Calculated properties

| compound | symmetry | system | method | remark | result |
|---|---|---|---|---|---|
| Rh3Ca2Si5 | #15 | - | DFT (r2SCAN) | - | ρ(300 K) 107.2 μΩ·cm |
| Fe5Tc | #123 | - | DFT (r2SCAN) | - | shear modulus μ 80 GPa; Young's modulus of elasticity 209 GPa |
| BaCs6Cl8 | #225 | - | DFT (r2SCAN) | - | bulk modulus 12 GPa |
| TiNdGe | #129 | - | DFT (r2SCAN) | - | ρ_calc 6.46 g cm⁻³; formation energy with respect to competing phases 8 meV per atom; N(EF) 0.73 per eV per atom |
| Mn7Pd9 | I4/mmm | - | DFT (r2SCAN) | - | formation energy from the elements -0.52 eV atom⁻¹ |
| CuMoTi2 | #225 | - | DFT (r2SCAN) | - | direction-averaged CLTE at 300 K (full QHA with r2SCAN) 8.7 ppm/K; fraction of the positive contribution to thermal expansion canceled by modes with negative Grüneisen parameters at 300 K (r2SCAN) 0.00 %; Young's modulus times the square of the r2SCAN mean linear thermal expansion coefficient at 300 K 12.4 J/(m³ K²) |
| YPdPt4Al2 | I4/mmm | - | Eliashberg theory (on r2SCAN's linear response, with PBEsol's spin-orbit correction) | - | electronic heat capacity coefficient calculated with r2SCAN, after any correction for spin-orbit interaction 4.41 mJ/(mol K²); superconducting transition temperature from anisotropic Eliashberg theory in r2SCAN, including any correction for spin-orbit coupling 0.0 K; λe-ph 0.13; isotropic Eliashberg Tc 0.0 K; electron–phonon coupling constant times mean square phonon energy (r2SCAN, including any spin–orbit correction) 48 meV²; logarithmic average phonon frequency ω_log in r2SCAN, including any spin-orbit correction 13.8 meV |
| CaGeB2O6 | #148 | - | DFT (r2SCAN) | - | volume per atom 10.0 A^3/atom |
| body-centered cubic SF6(1 1 1) surface | - | - | r2SCAN+rVV10 | - | surface energy 0.08 J m-2 |
| Bi2CoTm6 | #189 | - | Meep, on r2SCAN | - | ER of the wire-grid polarizer (WGP) at 365 nm 28.3 dB; 365 nm transmittance as a wire-grid polarizer 65 % |
| MgP2O6 | #15 | - | DFT (r2SCAN) | - | r2SCAN phonon thermal conductivity in the a direction at 300 K from Boltzmann transport theory 5.55 W/(m K); r2SCAN lattice thermal conductivity κL in the b direction at 300 K from the phonon Boltzmann equation 5.54 W/(m K); c-axis phonon thermal conductivity κph at T = 300 K (Boltzmann transport equation, r²SCAN meta-GGA) 12.38 W/(m K); phonon mean-free-path at a normalised accumulated thermal conductivity of 0.5 at 300 K (Peierls–Boltzmann equation, r²SCAN) 15.7 nm; average lattice thermal conductivity κL at 300 K without isotope scattering (Boltzmann transport equation, r2SCAN) 7.65 W/(m K); four-phonon contribution to the total scattering rate of heat-carrying phonons at 300 K (BTE, r2SCAN) 17.8 % |
| Ca2Nb2O7 | Fd-3m | (110) surface | DFT (r2SCAN) | - | surface energy 1.43 J m-2 |
| ZrAg2Sr2S5 | #12 | - | TASK | - | theoretical band gap 1.08 eV |
| CdBeSe2 | I-42d | temperature: 300 | r2SCAN+rVV10 | - | c-axis phonon thermal conductivity κph at T = 300 K (Boltzmann transport equation, r²SCAN meta-GGA) 6.39 W/(m K) |
| CrAg2F8 | #2 | - | DFT (r2SCAN) | - | volume per atom 14.3 A^3/atom |
| ordered CuGaSe1.5S0.5(2 0 -1) surface | #5 | - | DFT (r2SCAN) | - | surface energy 0.49 J m-2 |
| PdMn3S6 | #12 | - | DFT (r2SCAN) | the magnetic order is undecided | highest magnetic moment on any atom 4.26 μ_B; saturation magnetization 0.00 T; ferromagnetic stabilization energy relative to the lowest competing magnetic order -76 meV per magnetic atom |
| PdK2P2 | #63 | - | r2SCAN+rVV10 | - | formation energy from the elements -0.62 eV atom⁻¹ |
| ordered CdSnSb0.5P1.5 | #5 | - | r2SCAN+rVV10 | - | r2SCAN phonon thermal conductivity in the a direction at 300 K from Boltzmann transport theory 8.31 W/(m K); r2SCAN lattice thermal conductivity κL in the b direction at 300 K from the phonon Boltzmann equation 7.64 W/(m K); c-axis phonon thermal conductivity κph at T = 300 K (Boltzmann transport equation, r²SCAN meta-GGA) 9.17 W/(m K); phonon mean-free-path at a normalised accumulated thermal conductivity of 0.5 at 300 K (Peierls–Boltzmann equation, r²SCAN) 263.5 nm; average lattice thermal conductivity κL at 300 K without isotope scattering (Boltzmann transport equation, r2SCAN) 8.61 W/(m K); four-phonon contribution to the total scattering rate of heat-carrying phonons at 300 K (BTE, r2SCAN) 15.2 % |
| Gd2SeI2 | R-3m | - | r2SCAN+rVV10 | - | shear modulus μ 13 GPa; Young's modulus of elasticity 34 GPa |
| VCa5O6 | #12 | - | HSE06, on the structure from r2SCAN, of the electrons alone, at long wavelengths | - | optical anisotropy Δn 0.004; refractive index n 1.915 |
| PtMo | #123 | - | r2SCAN, from the Fermi surface | - | directionally averaged Drude plasma energy 4.37 eV |
| Mo3Nb4Ti | #47 | - | DFT (r2SCAN) | - | volume per atom 16.9 A^3/atom |
| RbH3P2O6 | P-1 | - | r2SCAN+rVV10 | - | shear modulus μ 11 GPa; Young's modulus of elasticity 28 GPa |